Simulation summary

Formula, Symmetry, Functional, Result
Ga3P2N, Cc, HSE06@PBE, theoretical bandgap energy 1.72 eV
Pt3Au, Pm-3m, DFT-PBEsol, density of electronic states g(E) within roughly 0.2 eV on either side of the Fermi level 1.043 states/eV per atom; average Fermi velocity 4.055 10⁵ m/s